Computed values

Q: What does r2SCAN give for La2ZnGa3 (Fmmm)?
A: The bulk modulus K is 69 GPa.

Q: What does r2SCAN give for B2 CoGa (Pm-3m)?
A: The bulk modulus K is 186 GPa.

Q: What does r2SCAN give for Y2SeS2 (Immm)?
A: The bulk modulus K is 55 GPa.

Task: estimate the r2SCAN+rVV10 result for RhPS (P2_13).
Answer: bulk modulus K 179 GPa

Q: What does r2SCAN+rVV10 give for Ca2TiSnSi2O10 (P-1)?
A: The bulk modulus K is 131 GPa.

Q: What does r2SCAN give for Lu6Ge4O17 (P2/c)?
A: The bulk modulus K is 123 GPa.

Q: What does r2SCAN give for Sr5Ga6O14 (P2_1/c)?
A: The bulk modulus K is 97 GPa.

Q: What does r2SCAN+U give for Bi5Fe2O12 (C2/m)?
A: The bulk modulus K is 132 GPa.

Q: What does r2SCAN+rVV10 give for HgAsP (R3m)?
A: The bulk modulus K is 30 GPa.

Task: estimate the r2SCAN result for La3Zn2Ge2 (Immm) (NSP calculation).
Answer: bulk modulus K 62 GPa

Task: estimate the r2SCAN result for RbPO2F2 (Pnma).
Answer: bulk modulus K 19 GPa

Q: What does r2SCAN give for CeFe2Al10 (Cmcm)?
A: The bulk modulus K is 96 GPa.

Q: What does r2SCAN give for CaH4P2O8 (P-1)?
A: The bulk modulus K is 50 GPa.

Q: What does r2SCAN give for Zr4MnCu (P4/mcc)?
A: The bulk modulus K is 99 GPa.

Task: estimate the r2SCAN result for Ru4Ir5 (I4/mmm).
Answer: bulk modulus K 363 GPa

Task: estimate the r2SCAN result for zinc-blende ZnSe (F-43m).
Answer: bulk modulus K 65 GPa
As measured, it has a bulk modulus of 64.7 GPa (zincblende, low-temperature limit).

Task: estimate the r2SCAN+rVV10 result for HgZnSe2 (R3m).
Answer: bulk modulus K 59 GPa

Q: What does r2SCAN give for Ba3Ir2O9 (R-3c)?
A: The bulk modulus K is 79 GPa.

Q: What does r2SCAN give for Cu3Nb2O8 (P-1)?
A: The bulk modulus K is 118 GPa.

Q: What does r2SCAN give for TlNi2S2 (I4/mmm)?
A: The bulk modulus K is 52 GPa.

Task: estimate the r2SCAN+U result for CaLaFeWO6 (P1).
Answer: bulk modulus K 152 GPa

Task: estimate the r2SCAN+rVV10 result for SrSbF5 (Pbcm).
Answer: bulk modulus K 46 GPa

Task: estimate the r2SCAN result for L12 TiRh3.
Answer: bulk modulus K 253 GPa

Q: What does r2SCAN+rVV10 give for Cu2Al2Te3Se (C2)?
A: The bulk modulus K is 62 GPa.

Q: What does PBEsol give for YIrAl (Pnma)?
A: The bulk modulus K is 131 GPa.

Task: estimate the r2SCAN+rVV10 result for MgZnSeS (P3m1).
Answer: bulk modulus K 64 GPa

Task: estimate the r2SCAN+U result for LuWO4 (P2/c).
Answer: bulk modulus K 177 GPa

Q: What does r2SCAN give for Mn3CoGe (P2_13)?
A: The bulk modulus K is 128 GPa.

Task: estimate the r2SCAN result for Gd2Ni8P (Amm2).
Answer: bulk modulus K 157 GPa

Q: What does r2SCAN+U+rVV10 give for NbVCl6 (P-31m)?
A: The bulk modulus K is 16 GPa.

Q: What does r2SCAN give for Ti8Sb (I4/mmm)?
A: The bulk modulus K is 117 GPa.

Task: estimate the r2SCAN result for LiBeAsO4 (R3).
Answer: bulk modulus K 100 GPa